Compound  Symmetry  System  Method  Theoretical band gap [eV]
Y2Au2ZnHg2  P-1  P-1 chemical order, 25% hetero-pairs  HSE  0.00
C6H16Cu2N2O12  P-1  at 1 GPa  r2SCAN+rVV10  0.47
ordered In1.5Al0.5O3  Cmc2_1  constrained to the Lu3AlO6 lattice  HSE  1.63
Mn2MoN  R3m  +2% biaxial strain in the (11-20) plane  PBEsol+DMFT  0.00